Calculated properties

Task: estimate the r²SCAN+rVV10 result for the band of the Si-O stretch of OH bonded to Si (mixed with the motion of the slab's own bonds; 3 modes per cell) at the reacting site before the step O-HfBr3* + H2O → O-HfBr2(OH)* + HBr (earlier: HfBr4 binds at O-H and loses Br as HBr) on α-cristobalite SiO2(101) surface with 4.9 single silanol groups per nm² (1.6 nm² surface cell) (remark: such values missed their lab check in r2SCAN+rVV10).
Answer: harmonic wavenumber of the band's lowest mode 930 cm-1, harmonic wavenumber of the band's highest mode 988 cm-1, harmonic wavenumber (as seen by a field normal to the surface) 936 cm-1 and harmonic wavenumber (as seen by a field parallel to the surface) 975 cm-1